Formula & Space group & Case & Functional & Remark & Result \\
\hline
cubic Mo & Im$\bar{3}$m & kink in a ledge lying along [1$\bar{1}$1] on the (110) surface plane, no reconstruction, (13 11 $\bar{4}$) vicinal surface with 9.2 Å wide terraces and a kink-kink distance of 9.0 Å, average for 8-fold coordinated Mo atoms (neighbors within 3.25 Å) & GGA-PBEsol & - & displacement Δz from the ideal bulk site along the outward normal of the vicinal surface -0.20 angstrom; average bond length change relative to bulk -2.9 %; occupied d-band center relative to the Fermi level -2.22 eV \\
Cu & Fm-3m & W-H pair (W on Cu's site and interstitial H), 108-site supercell, 3.23 Å apart, sharing 3 host neighbours, H beside 6 Cu & r2SCAN meta-GGA & - & relaxation volume change ΔV$_{rel}$ on pairing 0.2 Å^3; maximum displacement d$_{max}$ of the host atoms 0.06 angstrom; Bader charge on W 0.55 e; closest W-Cu contact 2.54 angstrom; displacement of W from the ideal lattice site 0.05 angstrom; Bader charge on H -0.26 e \\
aqueous species C$_{2}$H$_{2}$O$_{4}$ & - & singlet, protonated at carboxyl O ×2; ligand, in any protonation state: oxalate & B3LYP-D4/C-PCM with no outer waters & - & bond distance d(O–H) for the H with the most positive atomic charge 0.978 angstrom; zero-point energy (ZPE) 126.8 kJ mol⁻¹ \\
O-vacancy defect in an a-In-Ga-O film composition of In:Ga = 1:1 (atomic) & - & - & HISS & a learned potential made the glass; not checked against measurements & σ over sites of the lowest single-hop barrier for vacancy migration, charge +2 0.40 eV \\